Simulation summary

IrO2 (iridium oxide) (P42/mnm), (001) surface, d_slab = 6.4 Å by DFT-PBE -> mean distance to the nearest neighbour 1.915 Å, distance between the film's outermost nuclei 4.834 Å, shortest distance between two atoms 1.891 Å
InScYN3 (P3m1), (11-20) surface, d_slab = 8.4 Å by DFT-r2SCAN -> ionization potential 3.60 eV
Cd4Se3S (Pm-3m) by MACE-MPA-0 (machine-learned potential) -> formation energy -0.49 eV per atom
NiMo3 (Pm-3m), (111) surface, d_slab = 8.8 Å by DFT-PBEsol -> density of states within about 0.2 eV of the Fermi level 1.243 states/eV per atom